Simulation summary

* Li2NbBiO6 (lithium niobium bismuth oxide) (space group R-3), (11-20)-oriented surface, 10.4 Å film: PBEsol average nearest-neighbour interatomic distance 1.945 Å, slab thickness between the outermost nuclei 9.717 Å, smallest interatomic separation 1.767 Å
* Mg6S2Se3Te (space group P3m1), Cl substituting for Se (site 1 of 3), 1 in 12: WC (remark: doubtful: the moment doesn't fit the electron count, so bands are partly filled on this k-mesh) net μ_spin per cell 0.556 Bohr magnetons, max. atomic spin moment ms 0.063 Bohr magnetons
* Li2PdIn intermetallic (space group F-43m), (110)-oriented surface, 6.7 Å film: PW91 WF 3.8 eV
* Ta2WNbMo2C3N3 (space group Cm): r2SCAN+rVV10 (remark: doubtful: it includes the strain energy of another functional's geometry) mixing energy relative to Ta2WNb3C3N3 and Ta2WMo3C3N3 in the P31m structure -17.05 meV/atom
* InP, (110) film, about 8 Å thick, with Sb for the outermost P: HSE06@PBE calculated lowest direct band-gap energy E_dir 1.174 eV
* AlPb intermetallic (space group C2/m), (100)-oriented surface, 5.3 Å film: PBEsol specific surface energy 0.5 J m⁻²
* Si3C (space group R-3m): BLYP average DOS within approximately ±0.4 eV of the Fermi level 0.139 states/eV per atom
* SnPtS4 (tin platinum sulfide) (space group P2/m), two-dimensional (2D) nanosheet, 1 layer: PBE+D3(BJ) calculated lowest direct band-gap energy E_dir 1.760 eV
* ordered ZnS0.5Se0.5 (space group P-4m2), neutral vacancy on the Zn sublattice (V_Zn), 32-atom cell: revTPSS (remark: doubtful: the moment doesn't fit the electron count, so bands are partly filled on this k-mesh) calculated largest energy gap near the Fermi level 1.664 eV, calculated ε(lowest unoccupied) − ε(highest occupied) 0.000 eV
* rhombohedral Sb2Te3, two-dimensional (2D) nanosheet, 3 layers: LDA conduction band minimum below the vacuum level 4.7 eV
* CuAgBr2 (copper silver bromide) (space group P-4m2): GFN1-xTB (tight binding) V/N 28 Å3/atom
* AlIn2Ga3P6 (aluminum indium gallium phosphide) (space group Cm): r2SCAN+rVV10 hole effective mass mh* harmonically averaged over directions 0.251 m₀
* AgInSe2 (silver indium selenide) (space group P3m1): PBE+D3(BJ) (remark: doubtful) Fermi-surface average of vF 2.548 10⁵ m/s
* (100)-oriented Ga2NAs surface (space group Pmn21), 5.4 Å film: PBEsol+D3(BJ) calculated energy band gap 0.9 eV
* (100)-oriented BAlN2 surface (space group Pmn21), 12.7 Å film: PBE calculated lowest direct band-gap energy E_dir 2.768 eV
* Zr3Si2, (100) film, about 11 Å thick, with As for the outermost Si: LDA average DOS within approximately ±0.2 eV of the Fermi level 1.059 states/eV per atom
* TaWMoSi6 (tantalum tungsten molybdenum silicide) (space group Cm), neutral antisite W on the Si sublattice (W_Si) (next to 2 Mo, 5 Si and 3 Ta), 27-atom cell, from the pure elements: PET-MAD-S 1.6 (machine-learned potential) energy of formation 2.5 eV
* Pd, (001) film, about 10 Å thick, with Au for the outermost Pd: PBE average DOS within approximately ±0.2 eV of the Fermi level 1.281 states/eV per atom
* ordered CdS0.8Se0.2 (space group Imm2): PBEsol formation enthalpy -0.6 eV atom⁻¹
* ordered Sn0.5Ge0.5Sb2Te4 (space group P-1), neutral vacancy on the Sb sublattice (V_Sb) (site 1 of 2), 28-atom cell: PBEsol average outward relaxation of the first-neighbor shell around the defect -0.143 Å, greatest distance moved by any host atom 0.280 Å
* (001)-oriented rock salt TiN surface (space group Fm-3m), 18.9 Å film: PBEsol WF 3.0 eV [measured: TiN (Fm-3m): work function = 4.5 eV (approximate value)]
* hexagonal Li3P, S substitutional on P (S_P), 1 in 6: PBE+D3(BJ) (remark: doubtful: it includes the strain energy of another functional's geometry) substitutional energy -0.7 eV
* VB (vanadium boride), (001) slab, about 9 Å thick, with W for the outermost V: PBEsol calculated energy band gap 0.0 eV
* (010)-oriented C54 TiSi2 surface (space group Fddd), 8.2 Å film: PBEsol average nearest-neighbour interatomic distance 2.493 Å, slab thickness between the outermost nuclei 7.082 Å, smallest interatomic separation 2.482 Å